Simulation summary

crystal  space group  functional  transition temperature Tc calculated with μ* set to 0.10 [K]  transition temperature Tc calculated with μ* set to 0.16 [K]
YMgZn  P-62m  r2SCAN  1.1  0.26